Simulation summary

At the HSE06+rVV10 on r2SCAN+rVV10 geometries level, one Ga atom on a free-standing GaS monolayer missing one S atom from its upper face (remark: the same calculation in r2SCAN+rVV10 missed its lab check; may not be converged) shows a binding energy at the most stable site, relative to the free atom (positive = bound) of 2.02 eV, a ΔETS for atom permeation, referenced to the gas-phase atom of 0.65 eV, a lowest-energy-site energy with respect to an adatom on the pristine monolayer of -1.21 eV and an energy change from an adatom on the pristine sheet to the transition state for crossing the sheet of 1.47 eV.
According to HSE06+rVV10 on r2SCAN+rVV10 geometries, single Ga atom on freestanding pristine monolayer 1T-PtS₂ (remark: the same calculation in r2SCAN+rVV10 missed its lab check) has a binding energy at the most stable site, relative to the free atom (positive = bound) of 2.88 eV and a ΔETS for atom permeation, referenced to the gas-phase atom of 0.66 eV.